First-principles data

a-InGaZnO (In:Ga:Zn = 3:1:2), In atom (bonded to 5 O and 1 H; to 5 O without the defect; 1.92 Å from the defect) at interstitial H (charge -1; as H on metal; nearest metals Zn at 1.7 Å, In at 1.9 Å, Ga at 2.4 Å, Zn at 3.2 Å and In at 3.3 Å) / LAK on r2SCAN geometries (remark: such values missed their lab check, which had only other elements; a learned potential made the glass; usually not the lowest form at this charge) / ¹¹⁵In NMR quadrupolar coupling parameter C_Q: 119 MHz
a-InGaZnO$_{4}$ (low density, 4.75 g/cc), In atom (bonded to 5 O; 3.69 Å from the defect) at interstitial H (charge +1; as a hydroxyl; nearest metals Ga at 2.4 Å, Ga at 2.6 Å, Zn at 2.7 Å, Zn at 2.9 Å and In at 3.2 Å) / r²SCAN (remark: such values missed their lab check, which had only other elements; a learned potential made the glass; the sign means little, as η is near 1) / ¹¹⁵In NMR quadrupolar coupling parameter C_Q: -278 MHz / electric-field-gradient (EFG) asymmetry η: 0.92
amorphous In-Ga-Zn oxide (In:Ga:Zn = 2:2:1), In atom (bonded to 5 O at 2.07 to 2.28 Å), defect-free, quenched sample 6 / LAK on r2SCAN geometries (remark: such values missed their lab check, which had only other elements; a learned potential made the glass) / ¹¹⁵In NMR quadrupolar coupling parameter C_Q: -197 MHz
a-InGaZnO (In:Ga:Zn = 2:1:1), In atom (bonded to 6 O at 2.08 to 2.38 Å), non-defective cell, melt-quench realization 1 / HSE06 on r2SCAN geometries (remark: such values missed their lab check, which had only other elements; a learned potential made the glass) / ¹¹⁵In NMR quadrupolar coupling parameter C_Q: 218 MHz